Computed values

PBE run on Pb2ZrTiO6 (PZT 50/50) [P4mm, #99], In substitutional on Pb (site 2 of 2), site fraction 1/8 finished: cell length a = 3.976 angstrom, lattice parameter c = 9.072 angstrom, average bond length at the dopant site (4 nearest neighbors) = 2.312 angstrom, atomic volume change ΔΩ/Ω_0 = 0.252 %
r²SCAN run on tetragonal ZrOS [P4/nmm], Sc substituting for Zr, 1 in 8 finished: cell length a = 3.605 angstrom, lattice parameter c = 6.360 angstrom, average bond length at the dopant site (4 nearest neighbors) = 2.167 angstrom, atomic volume change ΔΩ/Ω_0 = -0.017 %
PBE+D3(BJ) run on SbSI (antimony sulfoiodide) [Pnma, #62], Se substitutional on I, site fraction 1/8 finished: cell length a = 8.403 angstrom, cell length b = 4.034 angstrom, lattice parameter c = 10.02 angstrom, average bond length at the dopant site (2 nearest neighbors) = 2.776 angstrom, atomic volume change ΔΩ/Ω_0 = -1.804 %
r²SCAN run on Mg5In [P-62m], Sn substituting for In, 1 in 6 finished: cell length a = 5.501 angstrom, lattice parameter c = 5.133 angstrom, average bond length at the dopant site (12 nearest neighbors) = 3.173 angstrom, atomic volume change ΔΩ/Ω_0 = 0.243 %
PBEsol run on ordered GaSb0.75P0.25 [P-43m, #215], Sn substitutional on Sb, 8.33% Sn substitution finished: cell length a = 5.941 angstrom, average bond length at the dopant site (4 nearest neighbors) = 2.596 angstrom, atomic volume change ΔΩ/Ω_0 = -0.053 %
PBEsol run on Na2MnN2 [P-3m1] finished: cell length a = 2.975 angstrom, lattice parameter c = 8.727 angstrom, D_calc = 3.200 g/cm³, ⟨d_NN⟩ = 2.123 angstrom, shortest nearest-neighbor distance = 1.991 angstrom
PBEsol run on Mg2PtSi [P63/mmc] finished: cell length a = 4.272 angstrom, lattice parameter c = 8.474 angstrom, D_calc = 6.739 g/cm³, ⟨d_NN⟩ = 2.640 angstrom, shortest nearest-neighbor distance = 2.466 angstrom [observed: a = 4.254, c = 8.542 Å (ordered Na3As type)]
rVV10 run on GeAs11Te18 [Cm] finished: cell length a = 14.64 angstrom, cell length b = 12.32 angstrom, lattice parameter c = 10.19 angstrom